First-principles data

Crystal	Space group	Theory	Remark	ΔE_mix vs. P4/mmm YPd2Bi and P4/mmm AgPd2Bi [meV atom⁻¹]
tetragonal YAg3Pd8Bi4	I4/mmm, #139	MS0	doubtful: it includes the strain energy of another functional's geometry	-4.185